Simulation summary

Compound	System	Functional	Remark	Switching barrier [meV per 8-atom cell]
NbOI2-type NbOCl2 monolayer	under +1% biaxial strain, homogeneous polarization switching with fixed lattice constants	r2SCAN	not checked against measurements	59.52
1L-NbOI2 (NbOI2-type)	at +2% strain along the metal-oxygen chain axis with the other axis held, uniform polarization reversal at fixed lattice	HSE06 on r²SCAN+rVV10 geometries	not checked against measurements; not at this method's own saddle	115.96
NbOI2-type NbOBr2 monolayer	at +4% strain along the metal-oxygen chain axis with the other axis held, uniform polarization reversal at fixed lattice	HSE06 on r²SCAN+rVV10 geometries	not checked against measurements; not at this method's own saddle	241.99